Calculations on one N atom on unsupported monolayer graphene containing a six-atom ring vacancy with substitutional O at its 6 edge sites with r2SCAN+rVV10 (remark: barely checked against measurements; bonds of the sheet break open; new bonds form within the sheet) yield an energy relative to ½ N2 (at its deepest site) of 1.78 eV and an energy relative to an adatom on the pristine sheet (at its deepest site) of -2.54 eV.